ωB97X-D3(BJ) run on gaseous [(TaF5)2]⁺, doublet, cation of: tantalum pentafluoride dimer finished: Hirshfeld charge on each Ta atom = 1.04 e, least positive Hirshfeld charge on one F atom = -0.14 e, most positive Hirshfeld charge on one F atom = -0.02 e, Hirshfeld spin population on each Ta atom = 0.01, lowest Hirshfeld spin population on one F atom = 0.00, highest Hirshfeld spin population on one F atom = 0.50